Calculated properties

Formula & Space group & Case & Functional & Remark & Result \\
\hline
InBi & P4/nmm & (100)-oriented surface, 7.4 Å film & PW91 & - & work function 4.04 eV \\
Ti$_4$Pt$_{12}$Si$_{15}$Ge & Cm & - & DFT-r2SCAN & - & lattice constant a 11.09 Å; lattice constant b 14.32 Å; lattice constant c 8.295 Å \\
rock salt ZrN & Fm$\bar{3}$m & neutral nitrogen self-interstitial (N$_\text{i}$), 32-atom cell, N-rich & DFT (LDA) & doubtful: it includes the strain energy of another functional's geometry & defect formation energy 1.90 eV \\
InScO$_3$ & C2/m & (001)-oriented surface, 6.6 Å film & PET-OMat-S (machine-learned potential) & - & surface energy 0.66 J/m2 \\
Cd2SSe & P3m1 & - & DFT-PBE & - & lattice constant a 4.292 Å; lattice constant c 7.007 Å \\
ordered Hf$_{0.75}$Zr$_{0.25}$Se$_2$ & P$\bar{3}$m1 & neutral hafnium vacancy (V$_\text{Hf}$) (site 2 of 2), 36-atom cell & r2SCAN+rVV10 & doubtful: the moment doesn't fit the electron count, so bands are partly filled on this k-mesh & net spin moment of the cell 2.25 μB; largest spin moment on one atom 0.244 μB \\
Sn2S3Se & Cm & sheet, 1 layer & r2SCAN+D3(BJ) & - & mean distance to the nearest neighbour 2.592 Å; height between the outermost atoms 3.075 Å; lattice constant a 3.700 Å; lattice constant b 6.399 Å \\
InGaPAs & R3m & oxygen-for-phosphorus substitution (O$_\text{P}$) (next to 1 Ga and 3 In), 1 in 8 & SevenNet-l3i5 (machine-learned potential) & - & substitution energy -1.18 eV \\